Rh5GeB2 (Immm) by r2SCAN → states at the Fermi level 0.50 per eV per atom
PtZrSc2 (Cmcm) by r2SCAN → states at the Fermi level 1.15 per eV per atom
Ru3MoP2 (Pmc21) by r2SCAN → states at the Fermi level 0.34 per eV per atom
PdIr2RuLa8 (P2/m) by r2SCAN → states at the Fermi level 0.87 per eV per atom
SbN2Te2 (C2/m) by r2SCAN+rVV10 → states at the Fermi level 0.37 per eV per atom
AlTh2Si2 (Immm) by r2SCAN → states at the Fermi level 0.50 per eV per atom
Al3Ge (Pm-3m) by r2SCAN → states at the Fermi level 0.36 per eV per atom
Zn6Au3Y2 (P-62m) by r2SCAN → states at the Fermi level 0.50 per eV per atom
SrBa2Si6 (P6/mmm) by r2SCAN → states at the Fermi level 0.57 per eV per atom
Pd4YLaSi4 (P4/mmm) by r2SCAN → states at the Fermi level 0.46 per eV per atom
Pt2CoSc8 (C2/m) by r2SCAN → states at the Fermi level 0.81 per eV per atom
ordered W0.5Mo0.5Rh3 (P-6m2) by r2SCAN → states at the Fermi level 0.81 per eV per atom